| compound | space group | theory | remark | result | experimental value |
|---|---|---|---|---|---|
| NdCo2As2 | I4/mmm | DFT-r2SCAN | metallic, and in good metals electrons carry most of the heat | bulk over shear modulus 1.68; longitudinal sound speed 5.02 km/s; transverse sound speed 2.89 km/s; mean sound speed 3.21 km/s; Debye temperature 375 K; minimum lattice thermal conductivity 0.93 W/(m K) | - |
| SrGaAlTe4 | P4/nbm | r2SCAN+rVV10 shifted to the HSE06 gap | - | refractive index at long wavelengths 2.73; electronic permittivity 7.48; refractive index at 589 nm 3.07; birefringence at long wavelengths 0.254; birefringence at 589 nm 0.327; onset of direct absorption at 1 per μm 2.39 eV | - |
| BaAg2Cl6 | Immm | r2SCAN+rVV10 | - | nearest neighbours (Ag–Cl) 2.38 Å; nearest neighbours (Ba–Cl) 3.08 Å | - |
| BiInNbO6 | P42nm | DFT-r2SCAN | - | plasma frequency 2.27 eV; rms Fermi velocity 3.85 ×10⁵ m/s; resistivity times mean free path 37.2 ×10⁻¹⁶ Ω m²; lowest plasma frequency 0.89 eV; highest plasma frequency 2.70 eV; resistivity times mean free path along best axis 26.2 ×10⁻¹⁶ Ω m² | - |
| GeO2 | Ima2 | DFT-r2SCAN | - | calculated band gap 4.4 eV | GeO2 (rutile, P42/mnm): band gap 4.68 eV |
| KBaAsO4 | Pnma | DFT-r2SCAN | - | electrons per atom (filled shells, K 3p) 6.0; band centre from the valence band top (filled shells, K 3p) -11.58 eV; electrons per atom (filled shells, Ba 5p) 5.9; band centre from the valence band top (filled shells, Ba 5p) -9.95 eV; electrons per atom (filled shells, As 4s) 0.5; band centre from the valence band top (filled shells, As 4s) -7.14 eV | - |
| Mg4Au3Bi | R-3m | DFT-r2SCAN | - | colour CIELAB (L*) 89; colour CIELAB (a*) 1; colour CIELAB (b*) 3; colour CIELAB (C*) 3 | - |
| SnTe | P63/mmc | r2SCAN+rVV10 | - | width of hyperbolic range 0.00 eV; mean interband ε2 from 800 to 2500 nm 10 | - |